| Crystal | Space group | Method | Result |
|---|---|---|---|
| monoclinic AgAuRb2Te2 | C2/m, #12 | DFT-r2SCAN | density 4.908 g/cm³; mean distance to the nearest neighbour 2.993 Å; lattice constant a 16.49 Å; lattice constant b 5.326 Å; lattice constant c 5.635 Å; β of the conventional cell 91.43 ° |
| orthorhombic Ag2BeBr2I2 | Fmm2, #42 | DFT-PBEsol | shear modulus (Hill average) 6.26 GPa; Young's modulus (Hill average) 16.77 GPa; highest zone-centre vibration of the computed cell 493.6 cm⁻¹; energy of mixing from BeAg2I4 and BeAg2Br4 in the I-42m structure -0.788 meV/atom; Poisson's ratio (Hill average) 0.340; longitudinal speed of sound in a polycrystal 2.280 km/s |
| trigonal As2Pd2Y | P-3m1, #164 | DFT-HSE06 | elastic constant C33 154.8 GPa; elastic constant C44 37.98 GPa; Poisson's ratio (Hill average) 0.344; longitudinal speed of sound in a polycrystal 4.513 km/s; transverse speed of sound in a polycrystal 2.199 km/s; elastic Debye temperature 273.4 K |
| tetragonal magnesium indium telluride (MgIn2Te4) | I-42m, #121 | DFT-PBEsol | formation energy -0.43 eV per atom |